First-principles data

monoclinic hafnium(IV) oxide in P21/c, no. 14, Mg_{Hf} center, 1 × 10²⁰ cm⁻³ defects in the +1 charge state, 1 unpaired electron each, excluding scattering by free carriers | HSE06 (partly with r2SCAN force constants) + T-matrix and Boltzmann transport (remark: the same calculation in r2SCAN missed its lab check on dopants that give free carriers; the defect's scattering is probably a little low; leaves out scattering by the defect's spin or reorientation; the host's anharmonic force constants fit less well than usual) | average inverse relaxation time for phonon-defect scattering at 1.5 THz (force-constant change ΔK only) 30 ns⁻¹ | average inverse relaxation time for phonon-defect scattering at 2 THz (force-constant change ΔK only) 150 ns⁻¹ | average inverse relaxation time for phonon-defect scattering at 3 THz (force-constant change ΔK only) 97 ns⁻¹ | average inverse relaxation time for phonon-defect scattering at 4 THz (force-constant change ΔK only) 100 ns⁻¹ | average inverse relaxation time for phonon-defect scattering at 6 THz (force-constant change ΔK only) 130 ns⁻¹ | average inverse relaxation time for phonon-defect scattering at 8 THz (force-constant change ΔK only) 130 ns⁻¹